Computed values

aqueous conversion of [TeCl(OH)3(H2O)2] (distorted octahedral, singlet) to [TeCl(OH)3(H2O)] (square pyramidal, singlet), balanced by liquid water
functional: ωB97M-V/SMD//B3LYP-D4 with no outer waters
remark: not checked against measurements
ΔG⦵ at 25 °C: -9.8 kJ/mol

aqueous conversion of [NbO(HPO4)(OH)2(H2O)]⁻ (distorted octahedral, singlet, ligand bound by 2 phosphoryl O, protonated at phosphoryl O) to [NbO(HPO4)(OH)2]⁻ (square pyramidal, singlet, ligand bound by 2 phosphoryl O, protonated at phosphoryl O), balanced by liquid water; ligand, in any protonation state: phosphate
functional: LC-ωPBE-D3(BJ)/SMD//B3LYP-D4 with no outer waters
remark: not checked against measurements
ΔG⦵ at 25 °C: -0.4 kJ/mol